Crystal & Case & Method & Remark & Result \\
\hline
bare copper(111) & reaction Al(iBu)3 → AlC8H18* + C4H8* + H* (in which further bonds part too; Al(iBu)3 = triisobutylaluminium), 1.48 nm² surface unit cell, gas-phase pressure of 10 Pa & transition-state theory on rev-vdW-DF2//r2SCAN+rVV10 & this method missed its lab check on sticking probabilities; a lower path may exist; other bonds change too & log10 of the reverse rate constant in s⁻¹ (250 °C) 1.8 \\
amorphous HfO$_2$ with 6.7 OH per 100 Å² of surface & trimethylindium adsorbed on a full inhibitor layer of aniline (bound by aniline + OH* → C6H6N* + H2O; 4.2 per nm²), slab cell with a surface area of 1.19 nm² & rev-vdW-DF2//r2SCAN+rVV10 & not checked against measurements; one patch of a glass that a learned potential made & molecular adsorption energy (negative if bound) -0.53 eV \\
W(110), with half a layer of O in threefold hollows (2×1) & reaction RuO4 → RuO3* + O*, 1.13 nm² cell & RPBE//r2SCAN+rVV10 & not checked against measurements; other bonds change too & reaction energy (from the separated reactants to the adsorbed products) -4.69 eV \\
TiN(111), with a full layer of NH in the places of the next N & reaction N-H* + HfCp(NMe2)3 → N-Hf(NMe2)3* + CpH (HfCp(NMe2)3 = (cyclopentadienyl)tris(dimethylamido)hafnium), 0.93 nm² cell & r2SCAN+rVV10 & - & length of the new Hf-N bond in the product 2.34 Å \\
methylated a-SiO$_2$ representing SiOCH, with surface densities of 2.8 nm⁻² for Si-CH$_3$ and 1.4 nm⁻² for OH & reaction O-[C3H9Si]* + SiH(NMe2)3 → O-SiH(NMe2)2* + [C3H9Si]NMe2 (SiH(NMe2)3 = tris(dimethylamino)silane) at a full inhibitor layer of (dimethylamino)trimethylsilane (bound by SiMe3(NMe2) + H* → SiC3H9* + C2H7N; 0.7 per nm²), slab cell with a surface area of 1.45 nm² & rev-vdW-DF2//r2SCAN+rVV10 & not checked against measurements; from a constrained structure, not a true saddle; one patch of a glass that a learned potential made; the slab may have a lower form & transition-state energy (relative to the separated reactants) 1.23 eV; activation barrier (from the adsorbed state) 1.93 eV \\
θ-TaN(0001) with every next-layer N site taken by NH & reaction N-H* + MoO2Cl2 → N-MoOCl2(OH)*, slab cell with a surface area of 0.89 nm² & optB88-vdW//r2SCAN+rVV10 & r2SCAN+rVV10 missed its lab check on barriers; crowded by its periodic images; its electronic state is in doubt; the adsorbed molecule is an ion & activation barrier (from the adsorbed state) 1.05 eV \\
bare ruthenium(0001) & reaction Hf(MeCp)2Me2 → Hf(MeCp)Me2* + MeCp* (Hf(MeCp)2Me2 = dimethylbis(methylcyclopentadienyl)hafnium) at a full inhibitor layer of aniline (bound by aniline → C6H6N* + ½ H2; 1.9 per nm²), less one molecule per cell,, slab cell with a surface area of 1.57 nm² & optB88-vdW//r2SCAN+rVV10 & not checked against measurements; from a constrained structure, not a true saddle; other bonds change too & transition-state energy (relative to the separated reactants) -1.35 eV; shift of the transition-state energy by the inhibitor (inhibited less uninhibited surface, each at its best site) 0.68 eV \\
bare Mo(110) & (cyclopentadienyl)indium adsorbed on a full inhibitor layer of aniline (bound by aniline → C6H6N* + ½ H2; 2.6 per nm²), 1.54 nm² cell, gas at 10 Pa & transition-state theory on optB88-vdW//r2SCAN+rVV10 & not checked against measurements; with estimated vibrations & log10 of the equilibrium fractional coverage by the intact molecule, ignoring reactions (250 °C) -6.9 \\
OH-terminated disordered RuO$_2$ layer on Ru(0001) at 3.8 OH/nm², modelling native ruthenium oxide & reaction O-H* + AlMe3 → O-AlMe2* + CH4 (AlMe3 = trimethylaluminium), slab cell with a surface area of 1.57 nm² & r2SCAN+rVV10 & this method missed its lab check on barriers; a higher saddle may lie on the way; one patch of a glass that a learned potential made; the reference surface relaxed to a lower form & transition-state energy (relative to the separated reactants) -1.49 eV \\
β-Si$_3$N$_4$(0001) surface terminated with 6.0 Si-H and 6.0 NH groups per nm² & reaction N-H* + Ru(tmm)(CO)3 → N-Ru(CO)3(tmm·H)* (Ru(tmm)(CO)3 = tricarbonyl(trimethylenemethane)ruthenium), slab cell with a surface area of 1.50 nm² & optB88-vdW//r2SCAN+rVV10 & r2SCAN+rVV10 missed its lab check on barriers & activation barrier (from the adsorbed state) 2.82 eV; transition-state energy (relative to the separated reactants) 2.17 eV \\
GaN(0001), with OH on three in four of the top Ga atoms and H2O on the rest & reaction O-H* + MoF6 → O-MoF5* + HF, 1.05 nm² cell, gas at 10 Pa & transition-state theory on r2SCAN+rVV10 & this method missed its lab check on sticking probabilities; a higher saddle may lie on the way; includes a surface proton's move; the polar slab has an unscreened field; the slab has a lower form & log10 of the net rate per site in s⁻¹, ignoring competing reactions (150 °C) 3.2; log10 of the net rate per site in s⁻¹, ignoring competing reactions (250 °C) 4.2; log10 of the net rate per site in s⁻¹, ignoring competing reactions (350 °C) 4.2; log10 of the net rate per site in s⁻¹, ignoring competing reactions (450 °C) 4.1 \\
pristine Si–Co–Si trilayer-terminated CoSi$_2$(111) & MoCl5 adsorbed on a full inhibitor layer of butanethiol (bound by BuSH → C4H9S* + H*; 3.6 per nm²), less one molecule per cell,, slab cell with a surface area of 1.10 nm² & rev-vdW-DF2//r2SCAN+rVV10 & not checked against measurements & molecular adsorption energy (negative if bound) -1.97 eV \\